reorganized form of the bare monoclinic HfO2 (001) facet after HBr adsorption to a coverage of 2.8 nm⁻², 1.05 nm^2 surface supercell; rev-vdW-DF2//r2SCAN+rVV10; change in the vacuum level from the unmodified surface, with potentials aligned deep in the slab 0.16 eV
Si(111), H-capped at every top Si atom, with F in place of 2.6 H per nm², 1.15 nm^2 surface supercell; RPBE//r2SCAN+rVV10 (remark: r2SCAN+rVV10 missed its lab check on level shifts); change in the vacuum level from the unmodified surface, with potentials aligned deep in the slab 0.58 eV